First-principles data

HSE06 hybrid DFT predicts that monoclinic ScHf4TaO12 in P21, monoclinic has a volume per atom of 11.3 A^3/atom.
r2SCAN meta-GGA gives tetragonal CoPt4 in I4/mmm, tetragonal a volume per atom of 14.5 A^3/atom.
r2SCAN meta-GGA predicts that tetragonal BaSrW2O8 in I-4, tetragonal has a volume per atom of 15.8 A^3/atom.
r2SCAN meta-GGA gives tetragonal Y3Si2 in P4/mbm, tetragonal a volume per atom of 23.9 A^3/atom.
r2SCAN meta-GGA gives monoclinic TlVO3 in C2/c, monoclinic a volume per atom of 18.0 A^3/atom.
r2SCAN meta-GGA predicts that tetragonal Sr2CrRuO8 in I-4m2, tetragonal has a volume per atom of 16.0 A^3/atom.
r2SCAN meta-GGA predicts that NaHf5Ta3Sb4S24 in P312 has a volume per atom of 25.1 A^3/atom.
PBE0 gives monoclinic AlSbO4 in P21/c, monoclinic a volume per atom of 10.2 A^3/atom.
r2SCAN meta-GGA gives orthorhombic Pd2Th5O12 in Cmmm, orthorhombic a volume per atom of 14.2 A^3/atom.
r2SCAN meta-GGA gives monoclinic LiNi7Mo8O32 in P2, monoclinic a volume per atom of 10.4 A^3/atom.
r2SCAN meta-GGA predicts that orthorhombic Sr3Zr2O5S2 in Cmc21, orthorhombic has a volume per atom of 17.1 A^3/atom.
r2SCAN meta-GGA gives trigonal TaZnCN in P3m1, trigonal a volume per atom of 11.6 A^3/atom.
r2SCAN+U+rVV10 predicts that LiCuO2 in P-1 (no spin) has a volume per atom of 9.5 A^3/atom.
r2SCAN meta-GGA gives tetragonal BaRh2P4 in I4/mmm, tetragonal a volume per atom of 18.9 A^3/atom.
r2SCAN meta-GGA predicts that Pd7Au in Fm-3m has a volume per atom of 15.3 A^3/atom.
r2SCAN meta-GGA predicts that hexagonal B23C18N23 in P-6m2, hexagonal has a volume per atom of 9.3 A^3/atom.